Calculated properties

Ta2Nb2CN3 [P-6m2]
functional: PBE
energy of formation: -0.83 eV/atom

NaIO2H2 [Cmcm], keeping the NaIO2F2 lattice
functional: vdW-DF2
remark: doubtful
hole mass (harmonic mean over directions): 2.103 m_e